Simulation summary

- O vacancy with added H near the interface of HfO2/SiO2 on Si0.75Ge0.25(001) strained to Si, 0.1 Å deep in amorphous SiO2, taking interface 1, its contact with the top (001) face of Si0.75Ge0.25, as the origin: r²SCAN (remark: one site in one model; shallow levels aren't counted) stable defect charge at EF − EV = 0, with EV that of Si0.75Ge0.25 1 e, q (EF at Si0.75Ge0.25 CBM) -1 e
- silicon dangling bond backed by two Si and one O near the interface of SiO2 on Si0.75Ge0.25(001) biaxially strained to Si, z = 0.8 Å into Si0.75Ge0.25, with z = 0 at interface 2: TASK (remark: one site in one model; shallow levels aren't counted) stable defect charge at EF − EV = 0, with EV that of Si0.75Ge0.25 1 e, q (EF at Si0.75Ge0.25 CBM) 0.00 e
- N on Si's site near the interface of pseudomorphic Si0.75Ge0.25 on Si(001), 3.7 Å deep in Si, measured from interface 1: HISS (remark: one site in one model; shallow levels aren't counted) stable defect charge at EF − EV = 0, with EV that of Si0.75Ge0.25 1 e, q (EF at Si0.75Ge0.25 CBM) -1 e